Within HSE06 on r2SCAN geometries, an extra La atom in amorphous SnO2 (Fermi level at mid-gap) (remark: not checked against measurements; a learned potential made the glass) is found to have a lowest-energy charge state of 3 e. the reactant complex of the gas-phase ligand exchange SiF(CH3)3 + Al(CH3)3 → Si(CH3)4 + Al(CH3)2F (singlet) was studied in ωB97M-V//ωB97X-D3(BJ) (remark: not checked against measurements), where its ΔH(298 K) relative to separated reactants equals -51.5 kJ/mol. scandium-doped HfO₂ in the polar Pca2_1 phase, Sc on 6.25% of cation sites with compensating V_O on 1.56% of O sites (film constrained in plane to the (001) net of the polar phase, biaxially strained by +2%, own lowest-energy orientation, alloy modeled by one Hf₃₀Sc₂O₆₃ SQS) was studied in r2SCAN+rVV10 (remark: not checked against measurements), where its shortest pseudocubic lattice parameter equals 4.961 angstrom, its intermediate pseudo-cubic cell parameter equals 5.119 angstrom and its longest pseudocubic lattice parameter equals 5.329 angstrom. An O atom (bonded to 3 Ga; 2.92 Å from the defect) at interstitial H (charge -1; as a hydroxyl; nearest metals Ga at 2.4 Å, Ga at 2.6 Å, Ga at 2.7 Å, Ga at 2.7 Å and Ga at 2.8 Å) in amorphous In-Ga oxide (In:Ga = 1:5) was studied in LAK on r2SCAN geometries (remark: such values missed their lab check; a learned potential made the glass; metals trap two of the electrons, and in HSE06 such forms are almost never as stable as charge +1; the sign means little, as η is near 1), where its C_Q (e²qQ/h) of ¹⁷O equals -5.09 MHz. Within RPBE at r2SCAN's lattice, the v_P-Si_In complex in cubic InP in F4̄3m, No. 216 (charge 0, Cs symmetry, local vibrational mode: the highest of 6) is found to have an ω_harm (64-site cell, 1 k-point) of 376 1/cm. Within r2SCAN ΔSCF, Ta on Ti's site in tetragonal SrTiO3 in I4/mcm (charge +1, atom: O with 1 Ta at 1.97 Å, 1 Ti at 2.00 Å and 4 Sr at 2.67 to 2.94 Å, 2.0 Å from the defect) (remark: such values missed their lab check) is found to have a ΔEB(O 1s) relative to the same site in the perfect lattice of 0.40 eV, an O 1s core-level shift with respect to the site-averaged pristine bulk value of 0.40 eV, an initial-state term of ΔEB(O 1s) (defective minus perfect crystal, same site) of 0.24 eV and a final-state relaxation contribution to the O 1s BE shift from the perfect-lattice value at the same site of 0.16 eV. The recoil ejection of N from the surface of uncovered VN(100) substrate (N atom 0.09 Å below the topmost atom, with 5 N-V bonds to the surface, recoil along the outward surface normal, 0.67 nm² cell, 0 K) was studied in DFT (r2SCAN) (remark: not checked against measurements; r2SCAN probably overstates the slab's magnetism), where its energy cost of removing a neutral nitrogen atom with all atomic positions fixed equals 7.15 eV. The Hᵢ-Zr_Ga complex in β-Ga₂O₃ in C2/m, No. 12 (defect charge 0, Ga site with coordination number 6, local symmetry Cs) was studied in RPBE at r2SCAN's lattice, where its average H–Ga bond length (2 bonds of the defect H, 80-site supercell, single k-point) equals 1.826 angstrom. CH3NH adsorbed on Al-terminated D023-ZrAl3(110) was studied in rev-vdW-DF2 (remark: this method missed its lab check), where its formation energy (gas-phase references: CH₄, NH₃, H₂) equals -0.61 eV. A surface Hf atom (bonded to 6 O, and to N of the adsorbate; 1.4 Å below the adsorbate-free surface's top heavy atom) beside intact adsorbed trisilylamine on pristine monoclinic HfO₂(1̄11) (adsorbed at a surface density of 0.76 × 10¹⁴ per cm²) was studied in r2SCAN on r2SCAN+rVV10 geometries (remark: at best metastable, as a reacted form is lower), where its Q_Bader of Hf (ground state) equals 2.63 e and its net Bader charge of the core-ionized hafnium atom, core-hole charge included equals 2.75 e. The reaction Si-C + CH3OH → Si-OCH3 + H-C of one molecule with one Si-C bond in amorphous silicon oxycarbide with 9% C and no H (modelled as Si42C10O64) (at one 2.05 Å bond picked for a low transition state, with the attacked Si bonded to 2 O and 2 C, and the leaving C to 4 Si at angles of 100°, 101° and 113° to the bond) was studied in r2SCAN on r2SCAN+rVV10 geometries (remark: the same calculation in r2SCAN+rVV10 missed its lab check on reaction energies; the glass is a bond-switching model), where its product-state energy with the free molecule plus empty glass as the zero of energy (negative = more stable) equals -0.60 eV. Within PBEsol on r2SCAN+rVV10 geometries, (001)-oriented polar orthorhombic Hf₀.₅Zr₀.₅O₂ (space group Pca2_1) between short-circuited (110)-oriented molybdenum electrodes (bcc Mo strained to fit an ordered-alloy film of 8 cation layers, sharp interfaces, single domain, P defined relative to cubic fluorite, top-electrode interface with 100% Sc substitution in the outermost cation layer and 1/2 O removed per substituent, poled away from the top electrode) (remark: not checked against measurements) is found to have an electric field across the film thickness (negative when opposing the polarisation) of -5.6 MV/cm. The band of the symmetric N-C stretch of CH3 bonded to N (one mode per cell) at the reacting site before the step O-H* + (O)2Hf(C5H5)(NMe2)* → (O)3Hf(C5H5)* + HNMe2 (earlier: HfCp(NMe2)3 binds at O-H and loses NMe2 as HNMe2, then the grafted group loses NMe2 as HNMe2 to another O-H) on amorphous SiO2 with 4.1 OH per nm² (1.5 nm² cell) was studied in r2SCAN+rVV10 (remark: such values missed their lab check in r2SCAN+rVV10; one small patch, and a learned potential made the glass), where its ω_harm equals 968 1/cm and its ν̃_harm with H replaced by ²H equals 838 1/cm. Within r2SCAN+rVV10 on rev-vdW-DF2 geometries, an ordered monolayer of the alkyne C6H10 (R-C≡CH → RCC* + ½ H2, R = butyl) on pristine (110) face of NiAl (remark: this kind of calculation missed its lab check) is found to have a most favorable packing density by energy per molecule (3.46 or 4.33) of 4.33 molecules/nm². Within LAK ΔSCF on r2SCAN geometries, an O atom (neighbours Ga at 1.88 Å (which has 4 O), Ga at 1.90 Å (4 O), Ga at 1.91 Å (4 O); 2.08 Å from the defect) at an O vacancy (charge +2; the missing O was bonded to 3 Ga; nearest metals Ga at 2.0 Å, Ga at 2.1 Å, Ga at 2.2 Å, In at 3.2 Å and Ga at 3.7 Å) in amorphous indium-gallium oxide (1:2 In:Ga) (remark: not checked against measurements; a learned potential made the glass; includes a lasting rearrangement of the glass; without the cell's charged background, about 0.2 eV higher per unit of positive charge) is found to have an O 1s core-level binding energy shift relative to the O average in the defect-free film of 1.18 eV. Within DD-PBE0 on HSE06 geometries, the Hᵢ-Ag_Si complex in diamond cubic Si in Fd3̄m, No. 227 (charge 0, spin 1, about C3v symmetry, nucleus: Si with 4 Si at 2.34 to 2.36 Å, 3.71 Å from the atom with the most spin, mean of 9 alike) (remark: not fully relaxed; the isotropic part lacks core polarization) is found to have a Fermi-contact hyperfine coupling a for silicon-29 of -8.90 MHz and a ²⁹Si dipolar hyperfine coupling T (A∥ = a_iso + 2T) of -1.95 MHz. the Zr(OH)₃-NHZr(OH)₃ + HF reaction in water (Zr–N cleavage, cluster model of an oxidized Zr nitride surface) (extra explicit waters: 3, etchant: 1 M, path: new group binds to the metal first) was studied in ωB97M-V/SMD//B3LYP-D4 (remark: this method missed its lab check; the metal has fewer neighbors than in many solids, so may react far more easily than its film; the metal may hold too few waters; ωB97M-V's barriers on metals are below measured ones; forms with a further bridge, which can be much lower, were left out), where its ΔG‡ at 25 °C (maximum rise in G from the reactants or any prior minimum) equals 56.1 kJ/mol and its log10(k_Eyring/s⁻¹) per bond at 25 °C with 1 mol/L etchant equals 3.0. substitutional Sb at the B site with an adjacent H adatom in a freestanding h-BN monolayer was studied in dielectric-dependent range-separated hybrid r2SCAN (remark: such values missed their lab check), where its (0/+) CTL above the VBM equals 2.76 eV, its position of the +1/0 defect transition level relative to E_vac equals -5.09 eV, its (-/0) CTL above the VBM equals 5.73 eV and its position of the 0/-1 defect transition level relative to E_vac equals -2.12 eV. Within one-shot HSE06 on r2SCAN+rVV10 orbitals and geometries, a free-standing ZrO₂ slab (parent phase: tetragonal P42/nmc, orientation: (101), cation layers: 6) (indexed with a = 3.6 Å, b = 3.6 Å, c = 5.2 Å, no adsorbates, Dy-doped in the second cation layer, 2 Dy on Zr sites and 1 O vacancy per 45 Å² cell) (remark: the same calculation in r2SCAN+rVV10 missed its lab check; the doped film is only metastable with the dopants in the middle) is found to have a segregation energy of Dy from the film's middle, negative if favorable of -0.440 eV per Dy. The reaction SiH3CH3(g) → SiH2CH3* + H* (dissociative adsorption; SiH2CH3 goes to the C atom and H to the Si atom) at two bonded surface atoms (bare Si and bare C) on otherwise H-terminated 4H-SiC(112̄0) (computational cell spanning 1.07 nm^2) was studied in r2SCAN+rVV10 (remark: its k-points omit Γ, so the gap may be too wide), where its calculated E_gap (thin slab, incl. surface states, before reaction) equals 2.01 eV, its calculated electronic gap of the thin slab model with its surface states in the TS structure equals 2.54 eV and its calculated thin-slab band gap including surface states with the products adsorbed equals 3.94 eV. Within ωB97M-V/SMD//B3LYP-D4, the first intermediate in the aqueous cleavage of the Ge-H bond of GeH3-H by OH⁻ with N(CH3)4⁺ (3 further explicit waters, etchant at 1 mol/L, its parts already together, associative path; at this point: adduct) is found to have a Wiberg bond order between the central Ge and the leaving H of 0.76, an intrinsic atomic orbital (IAO) charge on the Ge center of 0.49 e, a leaving-hydrogen IAO charge of -0.26 e and a Ge-O WBO (newly formed bond) of 0.28. A Ga atom (bonded to 3 C, and to O of the surface) of intact adsorbed GaMe3 on pristine monoclinic ZrO₂(1̄11) (adsorbed at a surface density of 0.75 × 10¹⁴ per cm²) was studied in PBEsol ΔSCF on r2SCAN+rVV10 geometries (remark: its lab check passed, but had no case like this; its calibration, in a metal, may not carry over), where its Ga 2p3/2 BE (vs. E_vac of the adsorbate-free surface, one-point calibration to experiment) equals 1121.43 eV. Within hybrid DFT (HSE06), the v_Ga-N_As complex in zinc-blende AsGa (lowest-energy structure taken separately for each charge) is found to have an E_f(strained) − E_f(unstrained) for q = -2 at EF = E_VBM, hydrostatic ΔV/V0 = -1.5% of -224 meV, an E_f(strained) − E_f(unstrained) for q = -2 at EF = E_VBM, hydrostatic ΔV/V0 = +1.5% of 196 meV, a ΔEf at +2% biaxial strain in the (001) plane, lowest-energy defect orientation, q = -2, EF = E_VBM of -49 meV, a formation energy at -1% strain under [110] uniaxial stress relative to the unstrained crystal, charge state -2, energetically most favourable orientation, Fermi level at the valence band maximum of -267 meV and a formation energy at +1% strain under [110] uniaxial stress relative to the unstrained crystal, charge state -2, energetically most favourable orientation, Fermi level at the valence band maximum of -38 meV. Within RPBE on rescaled r2SCAN geometries, a free-standing (111) slab, 1.19 nm thick, of Au in Fm3̄m, No. 225 (thickness: 5 atomic layers, adsorbate: F (ordered, top side only), coverage: 6.8 atoms/nm²) is found to have a N(EF) per atom of the conductor of 0.321 states/(eV atom).